Computed values

Within PBEsol ΔSCF on HSE06 geometries, a Zr atom (bonded to 6 O at 2.04 to 2.31 Å; 3.6 Å from the defect's centre; 3.6 Å into the amorphous ZrO2 from the interface) at an O vacancy (charge +2; 4.2 Å into the amorphous ZrO2 from the interface) in a stack of amorphous Al2O3 capped with amorphous ZrO2 (remark: atoms' shifts narrowly missed their lab check; one small model of the interface; includes a wider rearrangement of the stack; atoms move off their sites) is found to have a Zr 3d core-level shift with respect to the mean binding energy in the interior of a-ZrO2 without the defect of 0.32 eV, an initial-state (IS) core-level shift ΔEIS of Zr 3d, with the mean binding energy inside the defect-free amorphous ZrO2 taken as zero of 0.28 eV and a final-state relaxation component of the zirconium 3d photoemission shift from the average line inside the amorphous ZrO2 before the defect is introduced of 0.04 eV.
Within r²SCAN ΔSCF, the (Sr_Zr + H_i) complex in monoclinic zirconium dioxide (P21/c) (charge -1, atom: Zr with 7 O at 2.13 to 2.19 Å and 1 H at 2.31 Å, 2.3 Å from the defect) (remark: such values missed their lab check, which had only other elements) is found to have a change in zirconium 3d binding energy from its perfect-crystal value of 0.01 eV, an initial-state term of ΔEB(Zr 3d) (defective minus perfect crystal) of 0.01 eV and a final-state contribution to the Zr 3d core-level shift relative to the perfect crystal of 0.00 eV.
Within r²SCAN ΔSCF, Y on Zr's site in ZrSiO4 (I41/amd) (charge -1, atom: Zr with 8 O at 2.10 to 2.34 Å, 3.6 Å from the defect) (remark: such values missed their lab check, which had only other elements) is found to have a change in zirconium 3d binding energy from its perfect-crystal value of -0.30 eV, an initial-state term of ΔEB(Zr 3d) (defective minus perfect crystal) of -0.32 eV and a final-state contribution to the Zr 3d core-level shift relative to the perfect crystal of 0.02 eV.
A Zr atom (bonded to 4 O at 2.20 to 2.29 Å and 1 N at 2.27 Å; bonded to the added N; 2.4 Å into the orthorhombic Hf0.5Zr0.5O2 from the electrode's outer plane that the polarization points towards) at interstitial N (1.4 Å outside the electrode's outer plane that the polarization points towards) in a stack of orthorhombic Hf0.5Zr0.5O2 between TiN(111) electrodes was studied in LAK ΔSCF on r²SCAN geometries (remark: atoms' shifts narrowly missed their lab check; one small model of the interface; the stack's own moments are left out; without the defect, a final state screened by an electron from the metal, up to 1 eV under the poorly screened one), where its Zr 3d core-level shift relative to the same atom in the defect-free structure equals 0.37 eV.
Within r²SCAN ΔSCF, the (Zr_Sc + V_Sc) complex in cubic scandia (charge -2, on the Sc site with 6 O at 2.12 Å and the Sc site with 6 O at 2.08 to 2.16 Å, atom: Zr with 6 O at 1.98 to 2.21 Å, part of the defect) (remark: such values missed their lab check, which had only other elements) is found to have a Zr 3d core-level shift with respect to Zr_Sc in the +1 charge state of -0.96 eV, a Zr 3d initial-state CLS vs. Zr_Sc (q = +1) of -0.95 eV and a final-state screening term in ΔEB(Zr 3d) relative to Zr_Sc(q = +1) of -0.01 eV.